## C-type scandia, Ruᵢ
HSE06 hybrid DFT results
remark: a lower state may be missing; less sure for a partly filled d or f shell; the host's gap may be too narrow; this method missed its lab check
transition level above valence band (+3/+2): 1.51 eV
transition level below conduction band (+3/+2): 4.20 eV
transition level above valence band (+2/+1): 4.05 eV
transition level below conduction band (+2/+1): 1.67 eV
transition level above valence band (+1/0): 4.62 eV
transition level below conduction band (+1/0): 1.09 eV

## activated complex of the gas-phase reaction in which Si₂Cl₆ silylates MoO₂I₂ to yield MoO₂(SiCl₃)I and SiCl₃I, singlet path
ωB97X-D3(BJ) results
Si-I distance (forming bond): 2.71 Å
Si-I Mayer bond order (forming bond): 0.61

## β-phase Si₃N₄ (0001) surface functionalized with NH₂ at 6.0 groups/nm² and NH at 6.0 groups/nm², etch step (*N)2SiF2 + HCl(g) + NH3(g) → (*N)SiClF2 + *NH + NH3(g) (HCl breaking the Si-N back bond, with NH3 as the proton's relay; once the site has reacted with 1 HF; the site also has a dative bond to *NH2), 1.50 nm² cell
r²SCAN+rVV10 results
remark: other bonds change too
zero-point correction to the reaction energy (from the separated reactants to the separated products): 0.12 eV

## bare (001)-oriented monoclinic WO₃ surface, ordered monolayer of the phosphonic acid C7H9O3P (R-PO(OH)2 → RPO3H* + H*, R = benzyl, H* on a surface anion), 3.69 molecules per nm², 2 per cell
rev-vdW-DF2 results
remark: this kind of calculation missed its lab check; such tilts were far too large; protons moved, so the layer isn't quite the equation's product
mean tilt of the tails from the surface normal: 28 degrees

## rutile TiO2 (P42/mnm), Mg on Ti's site, net spin 1 μB at charge -1 and 0 μB at charge -2
DD-r²SCAN results
remark: one charge is never the lowest (negative U); depends on the cell's size
mass-weighted displacement ΔQ between the charge states (-1/-2): 3.28 amu^½ Å
largest displacement of an atom between the charge states (-1/-2): 0.26 Å

## regular O atom (as a self-trapping site) near the interface of amorphous Al2O3 on amorphous InGa3Zn2O8, 1.9 Å into the amorphous Al2O3 from interface 2, at a site bonded to 2 Al
TASK results
remark: one site in one model; the same calculation in HSE06 missed its lab check
effective correlation energy U (charge +1): 0.46 eV

## H-terminated Si(111), reaction CH3(g) + H* → CH4(g) (abstraction by a radical) at a surface Si atom, 1.15 nm² cell
rev-vdW-DF2//r²SCAN+rVV10 results
remark: not checked against measurements
adsorption energy before reaction (negative if bound): -0.11 eV
reaction energy (from the separated reactants to the separated products): -1.32 eV
reaction energy (from the separated reactants to the adsorbed products, before desorption): -1.41 eV
desorption energy of the gaseous product: 0.10 eV

## monoclinic HfO2 (P21/c), Tc on Hf's site, charge -2, spin 1/2, about C1 symmetry, nucleus: O with 3 Hf at 2.10 to 2.19 Å and 1 Tc at 2.33 Å, 2.33 Å from the atom with the most spin
HSE06 hybrid DFT results
net p spin on the atom (in its PAW sphere): 0.002 electrons

## gas-phase ligand exchange via proton transfer MoF₅ + (CH₃)₃CNH₂ → Mo((CH₃)₃CNH)F₄ + HF
PBE0-D3(BJ)//ωB97X-D3(BJ) results
remark: the same calculation in ωB97M-V missed its lab check on activation energies
activation enthalpy at 298 K (from separated reactants, doublet path): -21.0 kJ/mol

## rutile tin dioxide, Ga_{Sn}-In_{Sn}, in its lowest form at each charge
DD-r²SCAN results
remark: the pair may not be bound; not checked against measurements
transition level above valence band (-1/-2): 2.03 eV
pressure coefficient of the transition level's height above the valence band (-1/-2): 0 meV/GPa
pressure coefficient of the transition level's depth below the conduction band (-1/-2): 54 meV/GPa

## a Si dangling bond (backed by two C and one N) with added SH near the interface of nitrided SiO2 on 4H-SiC(11-20), 0.7 Å into the 4H-SiC from interface 2
TASK results
remark: one site in one model; shallow levels aren't counted; a lower structure may be missing
stable charge across the gap of 4H-SiC: 0.00 e

## CH₃CH(CH₃)OH* dissociation to CH₃CH(CH₃)O* + H* on PF₃/Ru(0001) with 2.9 PF₃ species/nm², 1.02 nm² cell
harmonic transition-state theory on rev-vdW-DF2 results
remark: this method missed its lab check on clean surfaces' barriers; any barrier to entering the layer is left out; may be too fast, as any rise to the separated fragments isn't counted
log10 of the reaction probability per collision from the gas (300 °C, if the layer doesn't block it): -0.2

## In-Ga-Zn oxide (amorphous, 1:2:1 metal atomic ratio), O atom (bonded to 1 Ga and 3 Zn; 3.65 Å from the defect) at interstitial H (charge -1; as H on metal; nearest metals Ga at 1.6 Å, In at 2.1 Å, Zn at 2.9 Å, Zn at 3.4 Å and Zn at 3.4 Å)
HSE06 on r²SCAN geometries results
remark: such values missed their lab check; a learned potential made the glass; usually not the lowest form at this charge; includes a lasting rearrangement of the glass
quadrupole coupling C_Q of ¹⁷O: 4.91 MHz

## bimolecular gas-phase exchange RhF₆ + Ga(CH₃)₃ → Rh(CH₃)F₅ + Ga(CH₃)₂F
ωB97X-D3(BJ) results
transition-state entropy at 298 K and 1 bar (relative to the separated reactants, quartet path, step 1 of 2): -142.6 J/(mol K)
zero-point contribution to the transition-state enthalpy (relative to the separated reactants, quartet path, step 1 of 2): -2.0 kJ/mol

## gaseous SeF6, name: selenium hexafluoride
binary-encounter-Bethe (BEB) theory on G0W0 levels//ωB97X-D3(BJ) results
remark: not checked against measurements
electron energy at the peak of the ionization cross section: 120 eV

## Mo (molybdenum) (Im-3m), interstitial N paired with Mg substituting for Mo, 108-site supercell, 1.91 Å apart, sharing 4 host neighbours, N beside 5 Mo
r2SCAN meta-GGA results
remark: not checked against measurements; the interaction reaches far, so further shells and periodic images may matter
binding energy (positive if they attract): 0.715 eV